DFT results

RPBE on rescaled r²SCAN geometries gives interstitial Br (Br$_{\mathrm{i}}$) in cubic palladium (Pd) (space group No. 225) (Br$_{2}$ partial pressure of 1 bar, provided no compound precipitates) (remark: not checked against measurements; run without spin, though r2SCAN would give the crystal moments; the small cell strains the interstitial, raising its energy) a log₁₀ solubility of Br (Br/host atomic ratio) at 100 °C of -59.9, a log₁₀ solubility of Br (Br/host atomic ratio) at 400 °C of -35.5 and a log₁₀ solubility of Br (Br/host atomic ratio) at 800 °C of -24.1.
r²SCAN+rVV10 on rescaled r²SCAN geometries predicts that interstitial Br (Br$_{\mathrm{i}}$) in cubic platinum dialuminide (PtAl$_{2}$) (space group No. 225) (host Pt forced off its site and replaced there by Br, exposed to 1 bar Br$_{2}$ gas, compound formation suppressed) (remark: not checked against measurements; the lowest interstitial has a host atom off its site, which may take a high barrier to reach; in the undisturbed crystal it would dissolve less, bind to vacancies much more strongly and perhaps move faster) has a log₁₀ solubility of Br (Br/host atomic ratio) at 100 °C of -16.5, a log₁₀ solubility of Br (Br/host atomic ratio) at 400 °C of -10.8 and a log₁₀ solubility of Br (Br/host atomic ratio) at 800 °C of -8.1.
r²SCAN+rVV10 on rescaled r²SCAN geometries predicts that interstitial Br (Br$_{\mathrm{i}}$) in hexagonal pentatitanium trisilicide (Ti$_{5}$Si$_{3}$) (space group No. 193) (Br$_{2}$ partial pressure of 1 bar, provided no compound precipitates) (remark: not checked against measurements) has a log₁₀ solubility of Br (Br/host atomic ratio) at 400 °C of -2.7 and a log₁₀ solubility of Br (Br/host atomic ratio) at 800 °C of -3.8.
r²SCAN predicts that interstitial Br (Br$_{\mathrm{i}}$) in trigonal ditantalum nitride (Ta$_{2}$N) (space group No. 162) (Br$_{2}$ partial pressure of 1 bar, provided no compound precipitates) (remark: not checked against measurements; the lowest interstitial has a host atom off its site, which may take a high barrier to reach; in the undisturbed crystal it would dissolve less, bind to vacancies more strongly and perhaps move faster; the small cell strains the interstitial, raising its energy) has a log₁₀ solubility of Br (Br/host atomic ratio) at 100 °C of -108.1, a log₁₀ solubility of Br (Br/host atomic ratio) at 400 °C of -62.1 and a log₁₀ solubility of Br (Br/host atomic ratio) at 800 °C of -40.8.
r²SCAN+rVV10 on rescaled r²SCAN geometries gives interstitial Br (Br$_{\mathrm{i}}$) in trigonal Ni$_{2}$Al$_{3}$ (space group No. 164) (host Ni forced off its site and replaced there by Br, exposed to 1 bar HBr + 1 bar H$_{2}$, compound formation suppressed) (remark: not checked against measurements; the lowest interstitial has a host atom off its site, which may take a high barrier to reach) a log₁₀ solubility of Br (Br/host atomic ratio) at 100 °C of -55.1, a log₁₀ solubility of Br (Br/host atomic ratio) at 400 °C of -32.6 and a log₁₀ solubility of Br (Br/host atomic ratio) at 800 °C of -22.1.